Within HSE, a pair made of a substitutional Si impurity at the Hf site and a substitutional Nb impurity at the Hf site (Si_Hf–Nb_Hf) in m-hafnium oxide (overall spin moment 0 μB when the defect charge is +1, 1 μB when it is 0) (remark: such values missed their lab check) is found to have a relaxation energy in charge state +1, from the equilibrium geometry of charge state 0 of 0.92 eV, a dimensionless Huang–Rhys coupling constant S for the defect relaxing in charge state +1 from its charge 0 geometry of 16, a ħω_eff, charge state q = +1, along the +1/0 configuration coordinate of 53 meV, a relaxation energy in charge state 0, from the equilibrium geometry of charge state +1 of 0.91 eV, a dimensionless Huang–Rhys coupling constant S for the defect relaxing in charge state 0 from its charge +1 geometry of 16 and a ħω_eff, charge state q = 0, along the +1/0 configuration coordinate of 51 meV.

Interstitial K in Ga7AlAs8 [F-43m] (an ordered alloy) was studied in DD-RSH-CAM + a hydrogenic model with r2SCAN's band mass (remark: a lower state may be missing; spin-orbit coupling matters here, and is left out; this method missed its lab check), where its transition level ε(+/0) measured from the VBM equals 1.71 eV and its transition level ε(+/0) measured down from the CBM equals 0.00 eV.